First-principles data

amorphous Sb19Ge12Se64S5 / r2SCAN meta-GGA (remark: a learned potential made the glass) / static relative permittivity εr 15.7
amorphous Zn40B24Ge18Si18 oxide / r2SCAN meta-GGA (remark: a learned potential made the glass) / static relative permittivity εr 7.84
non-crystalline Si0.89Al0.11OxNy (N/(N+O) = 0.65) / r2SCAN meta-GGA (remark: a learned potential made the glass) / static relative permittivity εr 7.53
non-crystalline SiO2-B2O3-CaO-La2O3 (18.5 mol% B2O3, 12.3 mol% CaO and 4.9 mol% La2O3, balance SiO2) / r2SCAN meta-GGA (remark: a learned potential made the glass) / static relative permittivity εr 5.95